Calculated properties

Zn-doped antipolar orthorhombic Pbca Hf0.5Zr0.5O2 with 3.12% Zn on the cation sites and 1.56% charge-compensating O vacancies on the O sites, clamped to the polar phase's (111) plane at 0% biaxial strain, in its own lowest orientation, one quasi-random Zr16Hf15ZnO63 cell; r²SCAN+rVV10 (remark: not checked against measurements); energy referenced to the polar Pca21 film -10.7 meV per formula unit
BP:Sn (F-43m, [Sn] = 2.7×10²¹ cm⁻³, 6.25% of the B sublattice), periodic array of neutral dopants, at the undoped r2SCAN lattice, no spin-orbit coupling; r2SCAN meta-GGA (remark: not checked against measurements); EF − EC (undoped host with the same number of electrons in jellium) 0.469 eV